Simulation summary

When Cu1 In1 Ir1 Zr1 (space group F-43m, No. 216) is calculated with DFT (r2SCAN), the volume is 16.9 Å³ per atom.